First-principles data

rev-vdW-DF2 run on the reaction Ir(EtCp)(chd)(g) + 13 (CH3)2NNH2(g) → Ir(s) + 13 CH3NCH2(g) + 13 HCN(g) + 43/2 H2(g), chd: 1,3-cyclohexadiene (remark: this method missed its lab check, putting depositions too far uphill) finished: reaction energy without zero-point or thermal corrections = 23.84 eV, free energy of reaction, ΔGr, at 200 °C and a partial pressure of 1 bar for each gas = -5.89 eV, free energy of reaction, ΔGr, at 300 °C and a partial pressure of 1 bar for each gas = -10.77 eV, free energy of reaction, ΔGr, at 400 °C and a partial pressure of 1 bar for each gas = -15.72 eV
r2SCAN+rVV10//rev-vdW-DF2 run on the reaction 1/2 [RhCl3]2(g) → Rh(s) + 3/2 Cl2(g) (remark: this method missed its lab check, putting depositions too far uphill) finished: reaction energy without zero-point or thermal corrections = 1.26 eV, free energy of reaction, ΔGr, at 200 °C and a partial pressure of 1 bar for each gas = 0.71 eV, free energy of reaction, ΔGr, at 300 °C and a partial pressure of 1 bar for each gas = 0.61 eV, free energy of reaction, ΔGr, at 400 °C and a partial pressure of 1 bar for each gas = 0.51 eV
r2SCAN+rVV10//rev-vdW-DF2 run on reaction Ru(PhEt)(chd)(g) → Ru(s) + PhEt(g) + C6H6(g) + H2(g), PhEt: ethylbenzene, chd: 1,3-cyclohexadiene (remark: this method missed its lab check, putting depositions too far uphill) finished: reaction energy without zero-point or thermal corrections = -0.83 eV, free energy of reaction, ΔGr, at 200 °C and a partial pressure of 1 bar for each gas = -2.51 eV, free energy of reaction, ΔGr, at 300 °C and a partial pressure of 1 bar for each gas = -2.81 eV, free energy of reaction, ΔGr, at 400 °C and a partial pressure of 1 bar for each gas = -3.11 eV
r2SCAN+rVV10//rev-vdW-DF2 run on the reaction MoH2Cp2(g) + 20/3 O3(g) → Mo(s) + 10 CO2(g) + 6 H2(g) (remark: this method missed its lab check, putting depositions too far uphill) finished: reaction energy without zero-point or thermal corrections = -51.64 eV, free energy of reaction, ΔGr, at 200 °C and a partial pressure of 1 bar for each gas = -57.23 eV, free energy of reaction, ΔGr, at 300 °C and a partial pressure of 1 bar for each gas = -58.28 eV, free energy of reaction, ΔGr, at 400 °C and a partial pressure of 1 bar for each gas = -59.33 eV
optB88-vdW//rev-vdW-DF2 run on the reaction MoO2Cl2(g) + 3 SiH4(g) → MoSi2(s) + SiCl2(g) + 4 H2(g) + 2 H2O(g) (remark: this method missed its lab check, putting depositions too far uphill) finished: reaction energy without zero-point or thermal corrections = -0.78 eV, free energy of reaction, ΔGr, at 200 °C and a partial pressure of 1 bar for each gas = -2.23 eV, free energy of reaction, ΔGr, at 300 °C and a partial pressure of 1 bar for each gas = -2.57 eV, free energy of reaction, ΔGr, at 400 °C and a partial pressure of 1 bar for each gas = -2.91 eV
optB88-vdW//rev-vdW-DF2 run on reaction 1/2 [CoCl2]2(g) → Co(s) + Cl2(g) (remark: this method missed its lab check, putting depositions too far uphill) finished: reaction energy without zero-point or thermal corrections = 1.14 eV, free energy of reaction, ΔGr, at 200 °C and a partial pressure of 1 bar for each gas = 0.99 eV, free energy of reaction, ΔGr, at 300 °C and a partial pressure of 1 bar for each gas = 0.97 eV, free energy of reaction, ΔGr, at 400 °C and a partial pressure of 1 bar for each gas = 0.94 eV